compound, system, functional, remark, result
"aqueous oxidation of the Ge-Ge bond of Ge(OH)2-Ge on an edge of a ten-atom cage cut from germanium and capped with H, as on a (100) face (a cluster model of germanium) by peracetic acid", "reactants plus 3 explicit H2O, etchant conc. 1 M, multistep oxidative route", ωB97M-V/SMD//B3LYP-D4, this method missed its lab check, "electronic energy of the reactant complex relative to the isolated reactants -47.8 kJ/mol; ΔEel(separated reactants → TS1, Ge–O formation + 2 H transfers) 6.4 kJ/mol; ΔE_elec of the first intermediate (adduct) vs. separated reactants -6.8 kJ/mol; electronic energy of the second transition state (hydrogen transfer) with respect to the isolated reactants -0.2 kJ/mol; electronic energy of the adduct intermediate IM2 with respect to the separated reactants -43.2 kJ/mol; electronic energy of the post-reactive complex measured from the reactants at infinite separation -432.3 kJ/mol"
"rutile SnO2, clean (110) surface", "ordered monolayer of the alcohol C8H18O (R-OH → RO* + H*, R = octyl, H* on a surface anion), 4.66 molecules per square nanometre, with 2 in the computational cell", r2SCAN+rVV10 on rev-vdW-DF2 geometries, "not checked against measurements; sensitive to the slab's thickness; protons moved, so the layer isn't quite the equation's product", "average reaction energy per adsorbate (uncoated surface and gas as reference, negative = favourable) -2.10 eV"
interstitial hydrogen near the interface of a HfO2 layer on In-terminated InAs(001), "7.1 Å into the InAs from interface 2, the lower cation-terminated (001) face of InAs against HfO2, bonded to 1 As at charge +1, bonded to 1 In at charge -1", HISS, one site in one model; shallow levels aren't counted; its depth differs with its charge, defect charge q stable over the whole InAs bandgap 1 e
"hydroxylated monoclinic HfO2(001), with 7.6 bridging OH per nm²", "surface O atom (bonded to H and 2 Hf, and to Hf of the adsorbate; 0.2 Å above the adsorbate-free surface's top heavy atom) beside intact adsorbed HfCp(NMe2)3, coverage 0.95 per nm²", HSE06 ΔSCF on r2SCAN+rVV10 geometries, "its lab check passed, but had no case like this; partly dissociated, with a bond stretched by over 18%; at best metastable, as a reacted form is lower", binding energy Eb of the oxygen 1s level with respect to the vacuum level of the surface without adsorbates (calibrated to one measured line) 536.76 eV; O 1s CLS relative to the substrate component 1.45 eV
"H-saturated Si(100)-2×1 (two H per dimer, one on each Si)", "reaction Si-H* + GeBr4 → Si-GeBr3* + HBr (ligand exchange on a hydrogen-ended surface), 1.18 nm² supercell", transition-state theory on HSE06-D3(BJ)//r2SCAN+rVV10 with a ωB97M-V cluster correction, not checked against measurements, log10(r/s⁻¹) per free site from the gas at 1 Torr and 100 °C -14.4; log10(r/s⁻¹) per free site from the gas at 1 Torr and 200 °C -11.0; log10(r/s⁻¹) per free site from the gas at 1 Torr and 300 °C -8.8; log10(r/s⁻¹) per free site from the gas at 1 Torr and 400 °C -7.1; log10 of the rate constant (s⁻¹) for reaction from the adsorbed state at 100 °C -9.3; log10 of the rate constant (s⁻¹) for reaction from the adsorbed state at 200 °C -4.5
reaction MoO2(acac)2(g) + 11 N2H4(g) → Mo(s) + 4 HCN(g) + 6 CO(g) + 18 NH3(g), acac: acetylacetonate, ωB97M(2) with measured sublimation enthalpies, the same calculation in ωB97M-V missed its lab check, reaction enthalpy at 298 K -7.73 eV
amorphous Al2O3 with 7.2 OH per nm², "O atom (bonded to C and Si; accepting an H bond from O) of intact adsorbed SiPh(OMe)3, coverage 0.45 per nm²", r2SCAN+rVV10, "one small patch, and a learned potential made the glass; the surface is metastable, as it has a lower form", "O–C bond length 1.44 Å; O–Si bond length 1.64 Å; H-bond distance as acceptor, measured to the H on the donor O 1.74 Å; z coordinate relative to the highest non-hydrogen atom of the slab without adsorbate 0.1 Å"
diamond (C), "fluorine at a substitutional site (F_C), q = +2, spin S = 1/2", r2SCAN + T-matrix, not checked against measurements; leaves out scattering by the defect's spin or reorientation, "f_res,min from the phonon scattering phase shifts, sharp or broad resonance 8.8 THz"
"Y-doped wurtzite AlN with Y on 25% of cation sites, filling adjacent (0001) planes one after another", "Al36Y12N48 cell at zero stress, uniform ferroelectric switching through the h-BN-like structure", GGA-PBEsol, not checked against measurements, polarisation switching barrier 260.5 meV per formula unit; E_reversed − E_initial (dopants fixed in place) 0.0 meV per formula unit
Mg on W's site in amorphous W39Si23N38, mean over sites, PBEsol on r2SCAN geometries, not checked against measurements; a learned potential made the glass; some hops don't start from their lowest state; some hops end in hardly any well; sites were chosen for an easy hop of the host's atom, barrier to jump into a neighbouring W vacancy 0.46 eV
α-cristobalite SiO2(101) with 4.9 single silanols per nm², "reaction O-H* + VCp2 → O-V(C5H5)* + CpH (first ligand exchange), 1.63 nm² cell", HSE06-D3(BJ)//r2SCAN+rVV10, not checked against measurements; a second program differs on some of this step's energies, "reaction energy with both reactants and products at infinite separation 0.81 eV; ΔE_rxn from the separated reactants to the adsorbed products, prior to desorption -0.27 eV; desorption energy of the gaseous product 1.08 eV"
SiH3N(CH3)2* scission to SiH2N(CH3)2* + H* over Ni-terminated δ-phase Ni2Si (100) (lattice axes b < a < c) carrying 2.9 preadsorbed CH2CHCH2 per nm², surface cell area 1.05 nm², harmonic transition-state theory on r2SCAN+rVV10//rev-vdW-DF2, "the same calculation in rev-vdW-DF2 missed its lab check on clean surfaces' barriers; the layer rearranges into a higher form than its reference, and a lower one may exist; may be too fast, as any rise to the separated fragments isn't counted", "common logarithm of the reaction probability per surface collision from the gas phase at 300 °C, layer blocking not included 0.0"